Computed values

When a surface Zr atom (bonded to 6 O, and to Cl of the adsorbate; 1.6 Å below the adsorbate-free surface's top heavy atom; one of 2 alike) beside intact adsorbed HfCl4 on hydroxylated monoclinic ZrO2(-111), with 4.5 bridging OH per nm² (coverage 0.75 per nm²) is calculated with PBEsol ΔSCF on r2SCAN+rVV10 geometries (remark: its lab check passed, but had no case like this; its calibration, in a metal, may not carry over; a bond of the surface opens; less sure for a transition metal in a compound), the Zr 3d5/2 XPS binding energy referred to the vacuum level of the surface before adsorption and calibrated to a single measured peak is 185.90 eV.